First-principles data

Crystal  Symmetry  System  Functional  Remark  Formation energy [eV/atom]
titanium gallium oxide (Ti2GaO)  P63/mmc, no. 194  -  DFT-LDA  doubtful: it includes the strain energy of another functional's geometry  -1.74
Li-Mg-Ir-Sn compound LiMgIr4Sn4  Pmm2, no. 25  1/1 SL  DFT-LDA  doubtful: it includes the strain energy of another functional's geometry  -0.29
Ti2ON  P-62m, no. 189  2/2 SL  r2SCAN meta-GGA  -  -2.25
Ca-Ir-In compound Ca2Ir2In  Immm, no. 71  -  DFT (PBEsol)  -  -0.43
NbMoAs2  C2  3 + 3 superlattice  mBEEF  doubtful: it includes the strain energy of another functional's geometry  -0.48
Cu-Al compound CuAl4  C2/m, no. 12  -  DFT (PBEsol)  -  -0.05
PdCu3  I4/mmm  -  MACE-MPA-0 (machine-learned potential)  -  -0.10
tin molybdenum tungsten oxide (Sn2MoWO8)  Imm2, no. 44  1/1 SL  revTPSS  doubtful: it includes the strain energy of another functional's geometry  -1.69
Ba-Ag-In compound Ba2Ag2In  Immm, no. 71  -  MS-PBEl  doubtful: it includes the strain energy of another functional's geometry  -0.35
Mg-Y-Al compound Mg2Y3Al  P-3m1, no. 164  -  DFT-LDA  doubtful: it includes the strain energy of another functional's geometry  -0.22
CsAuSeS  P2/m  4 + 4 superlattice  MS1  doubtful: it includes the strain energy of another functional's geometry  -0.68
Li2CaPH  Cmcm  -  r2SCAN-L  doubtful: it includes the strain energy of another functional's geometry  -0.83
Y-Sc-Au-Cd compound YScAu2Cd2  P4mm, no. 99  4/4 SL  r2SCAN meta-GGA  -  -0.57
OsCoSn4  I422  -  SevenNet-0 (machine-learned potential)  -  -0.04
PdTeS  P212121, no. 19  -  DFT (PBEsol)  -  -0.29
ZrPdPtSiGe  C222, no. 21  1/1 SL  r2SCAN meta-GGA  -  -0.72